Simulation summary

La on Ti's site in a stack of amorphous HfO2 between TiN(001) electrodes with 5.2 more O per nm², 1.2 Å from the electrode's outer plane at interface 1, at a site bonded to 5 N + 1 O, 8.6×10¹³ per cm² by LAK (remark: one site in one model) → QTAIM atomic charge of La 2.09 e